First-principles data

Crystal; Space group; Method; Energy of a P-3c1 polymorph relative to this structure [eV/atom]
copper(I) phosphide; P6₃cm; rev-vdW-DF2; 0.001